Simulation summary

[harmonic transition-state theory on RPBE//rev-vdW-DF2] surface reaction HCOOH_ads → CHOH_ads + O_ads on Ru(0001) with 2.0 × 10¹⁴ cm⁻² of preadsorbed CH2CHCHCH2, 1.02 nm² cell (remark: an adsorbed state may be short-lived): log10 kb (s⁻¹ per site, unit coverages) at 300 °C = 4.5
[harmonic transition-state theory on RPBE//rev-vdW-DF2] the reaction Rh(EtCp)(cod)* + O* → Rh(cyclo[C(CHCH3)CHCHCHCH])(cod)* + OH* on Rh(100), cod: 1,5-cyclooctadiene (remark: an adsorbate's ring lies on the surface, and has nearly left its metal): log10 kb (s⁻¹ per site, unit coverages) at 300 °C = 0.2
[harmonic transition-state theory on RPBE//rev-vdW-DF2] reaction Ir(CH2CHCHCH2)(Cp)* → Ir(CH2CHCHCH)(Cp)* + H* on Ir(100): log10 kb (s⁻¹ per site, unit coverages) at 300 °C = -20.8, log10 of the reaction probability per incident gas molecule at 300 °C = -11.9
[harmonic transition-state theory on r2SCAN+rVV10//rev-vdW-DF2] Si2H6* → SiH3SiH2* + H* on Mo(110) already carrying 7.1 × 10¹⁴ F adatoms/cm², 1.12 nm² cell (remark: the same calculation in rev-vdW-DF2 missed its lab check on clean surfaces' barriers; the layer rearranges into a higher form than its reference, and a lower one may exist; an adsorbate has partly split): log10 kb (s⁻¹ per site, unit coverages) at 300 °C = 11.3
[harmonic transition-state theory on RPBE//rev-vdW-DF2] acetylacetonate release SiI2OC(CH3)(CHC(CH3)(O))* → acac* + SiI2* on mixed Co/Si-terminated CoSi2(110), acac: acetylacetonate (remark: an adsorbate has partly split): log10 kb (s⁻¹ per site, unit coverages) at 300 °C = 8.1